[WC] hexagonal Ag2LaMg (P63/mmc), Au replacing Ag, 1 out of 16: density of states within about 0.4 eV of the Fermi level = 0.714 states/eV per atom
[HSE06 hybrid DFT] tetragonal GeO2: onset of strong absorption (10 per μm) = 6.058 eV, reflectance at 589 nm = 9.721 %, refractive index at 589 nm = 1.906, extinction coefficient at 589 nm = 0.000, refractive index at 193 nm = 2.120, extinction coefficient at 193 nm = 0.208 [experimental value: refractive index 2.016 (crystalline, 6-coordinated Ge, at 589 nm, mean over crystal directions if anisotropic)]